1. dried a-SiO2 with strained, exposed Si atoms and 1.4 free OH groups per nm², C atom (in C3H6O; bonded to 3 H and C; 0.3 Å above the adsorbate-free surface's top heavy atom) of reacted acetone (inserted into a surface Si-O bond), coverage 0.69 × 10¹⁴ cm⁻²: HSE06 ΔSCF on r²SCAN+rVV10 geometries (remark: not checked against measurements; one small patch, and a learned potential made the glass; the surface is metastable, as it has a lower form; other products may be lower) core-level C 1s binding-energy shift (relative to C bonded to 3 H and C in gaseous acetone) -0.97 eV